Calculated properties

| Compound | Case | Theory | Remark | Energy change from the bare film (per pair of charges put on the faces, taking up HF and giving off H2O, negative if favorable) [eV] |
|---|---|---|---|---|
| substrate-free ZrO2 film with a thickness of 6 cation layers, cut parallel to the (001) plane of the polar Pca21 crystal | polar axis [001], (1×2) surface cell of 53 Å² with 1 × (F⁻ adsorbed on the P+ surface, F substituted for O on the P− surface) | r²SCAN on r²SCAN+rVV10 geometries | not checked against measurements; includes the effect of the field from its faces' net charge; rough, as the bare film leaves this phase | -0.634 |